First-principles data

| Crystal | System | Theory | Remark | Co 2p3/2 CLS relative to the substrate component [eV] | Initial-state contribution to the Co 2p3/2 core-level shift relative to the substrate peak [eV] | Relaxation contribution to the Co 2p3/2 chemical shift with respect to the substrate peak [eV] |
|---|---|---|---|---|---|---|
| clean Si-Co-Si trilayer-terminated CoSi2(111) | surface Co atom (bonded to 7 Si, and to I of the adsorbate; 0.5 Å below the adsorbate-free surface's top heavy atom; one of 3 alike) beside reacted SiI4 (split into I2Si (on Co and Si) and 2 × I (on Co and Si)), θ = 0.91 nm⁻² | r2SCAN ΔSCF on r2SCAN+rVV10 geometries | its lab check passed, but had no case like this; other products may be lower | -0.12 | 0.00 | -0.12 |